Calculated properties

Q: What does r2SCAN+rVV10 give for SnMnTe2 (R-3m, no. 166)?
A: The average phonon frequency is 91 cm^-1, the Debye temperature from the mean phonon frequency is 175 K, the largest phonon band gap is 0 cm^-1, the phonon zero-point energy E_ZP is 17.0 meV atom⁻¹ and the heat capacity per unit mass at constant volume and 298 K is 0.229 J/g·K.

Q: What does r2SCAN+rVV10 give for tetragonal TlSe (I4/mcm, no. 140)?
A: The average Tl vibrational frequency ω_av is 58 cm^-1 and the average Se vibrational frequency ω_av is 117 cm^-1.

Task: estimate the r²SCAN result for MgCa2O3 (P-3m1, no. 164).
Answer: average Ca vibrational frequency ω_av 259 cm^-1, average Mg vibrational frequency ω_av 272 cm^-1 and average O vibrational frequency ω_av 374 cm^-1

Task: estimate the r²SCAN result for AlLiK2P2 (Ibam, no. 72).
Answer: average K vibrational frequency ω_av 119 cm^-1, average Li vibrational frequency ω_av 316 cm^-1, average Al vibrational frequency ω_av 291 cm^-1 and average P vibrational frequency ω_av 233 cm^-1

Task: estimate the r2SCAN+rVV10 result for GaPSe3S (P1).
Answer: average Ga vibrational frequency ω_av 174 cm^-1, average P vibrational frequency ω_av 380 cm^-1, average Se vibrational frequency ω_av 143 cm^-1 and average S vibrational frequency ω_av 248 cm^-1

Task: estimate the r2SCAN+rVV10 result for SnMgAg2Te4 (I-42m, no. 121).
Answer: average Ag vibrational frequency ω_av 80 cm^-1, average Mg vibrational frequency ω_av 216 cm^-1, average Sn vibrational frequency ω_av 128 cm^-1 and average Te vibrational frequency ω_av 103 cm^-1

Task: estimate the r²SCAN result for FeTaSi (Pnma, no. 62).
Answer: average Ta vibrational frequency ω_av 133 cm^-1, average Fe vibrational frequency ω_av 221 cm^-1 and average Si vibrational frequency ω_av 377 cm^-1

Task: estimate the r²SCAN result for C15b Ni4MgCa.
Answer: average Ca vibrational frequency ω_av 216 cm^-1, average Mg vibrational frequency ω_av 218 cm^-1 and average Ni vibrational frequency ω_av 173 cm^-1

Task: estimate the r2SCAN+rVV10 result for CeCs2Cl6 (P-3m1, no. 164).
Answer: average Cs vibrational frequency ω_av 52 cm^-1, average Ce vibrational frequency ω_av 136 cm^-1 and average Cl vibrational frequency ω_av 140 cm^-1

Q: What does r²SCAN give for Sn2Mn3CuS8 (R3m, no. 160)?
A: The average Cu vibrational frequency ω_av is 122 cm^-1, the average Mn vibrational frequency ω_av is 152 cm^-1, the average Sn vibrational frequency ω_av is 130 cm^-1 and the average S vibrational frequency ω_av is 227 cm^-1.

Task: estimate the r²SCAN result for Rb3VO(CO3)(O2)2 (Cm).
Answer: average Rb vibrational frequency ω_av 81 cm^-1, average V vibrational frequency ω_av 396 cm^-1, average C vibrational frequency ω_av 996 cm^-1 and average O vibrational frequency ω_av 446 cm^-1

Task: estimate the r²SCAN result for PbFCl-type BaHCl.
Answer: average Ba vibrational frequency ω_av 90 cm^-1, average H vibrational frequency ω_av 794 cm^-1 and average Cl vibrational frequency ω_av 133 cm^-1

Task: estimate the r²SCAN result for InLaPO (R-3m, no. 166).
Answer: average La vibrational frequency ω_av 132 cm^-1, average In vibrational frequency ω_av 116 cm^-1, average P vibrational frequency ω_av 261 cm^-1 and average O vibrational frequency ω_av 336 cm^-1

Q: What does r²SCAN give for Ba5Gd8Zn4O21 (I4/m)?
A: The average Ba vibrational frequency ω_av is 98 cm^-1, the average Gd vibrational frequency ω_av is 145 cm^-1, the average Zn vibrational frequency ω_av is 189 cm^-1 and the average O vibrational frequency ω_av is 355 cm^-1.

Q: What does r2SCAN+rVV10 give for Al2Mg3Se6 (R3, no. 146)?
A: The average Mg vibrational frequency ω_av is 255 cm^-1, the average Al vibrational frequency ω_av is 306 cm^-1 and the average Se vibrational frequency ω_av is 139 cm^-1.

Task: estimate the r2SCAN+rVV10 result for SrSn2Cl6·5H2O (C2/c, no. 15).
Answer: average Sr vibrational frequency ω_av 125 cm^-1, average Sn vibrational frequency ω_av 87 cm^-1, average O vibrational frequency ω_av 373 cm^-1, average H vibrational frequency ω_av 1638 cm^-1 and average Cl vibrational frequency ω_av 138 cm^-1

Task: estimate the r²SCAN result for RhNaRb2F6 (Fm-3m, no. 225).
Answer: average Rb vibrational frequency ω_av 85 cm^-1, average Na vibrational frequency ω_av 221 cm^-1, average Rh vibrational frequency ω_av 257 cm^-1 and average F vibrational frequency ω_av 280 cm^-1

Q: What does r²SCAN give for Hf3BN2 (Immm, no. 71)?
A: The average Hf vibrational frequency ω_av is 147 cm^-1, the average B vibrational frequency ω_av is 635 cm^-1 and the average N vibrational frequency ω_av is 471 cm^-1.

Task: estimate the r2SCAN+U result for LiMnAsO4 (Pnma).
Answer: average Li vibrational frequency ω_av 292 cm^-1, average Mn vibrational frequency ω_av 189 cm^-1, average As vibrational frequency ω_av 326 cm^-1 and average O vibrational frequency ω_av 446 cm^-1

Task: estimate the r²SCAN result for Ni8Fe (I4/mmm, no. 139).
Answer: average Fe vibrational frequency ω_av 220 cm^-1 and average Ni vibrational frequency ω_av 213 cm^-1

Q: What does r²SCAN give for anticotunnite Mg2Si?
A: The average Mg vibrational frequency ω_av is 202 cm^-1 and the average Si vibrational frequency ω_av is 228 cm^-1.

Q: What does r²SCAN give for Ba5(AsO4)3Cl (P63/m)?
A: The average Ba vibrational frequency ω_av is 99 cm^-1, the average As vibrational frequency ω_av is 325 cm^-1, the average O vibrational frequency ω_av is 414 cm^-1 and the average Cl vibrational frequency ω_av is 143 cm^-1.

Q: What does r²SCAN give for CrSb2 (Pnnm)?
A: The average Cr vibrational frequency ω_av is 205 cm^-1 and the average Sb vibrational frequency ω_av is 117 cm^-1.

Q: What does r²SCAN give for Ag2TeO5 (Cc, no. 9)?
A: The average Ag vibrational frequency ω_av is 136 cm^-1, the average Te vibrational frequency ω_av is 240 cm^-1 and the average O vibrational frequency ω_av is 428 cm^-1.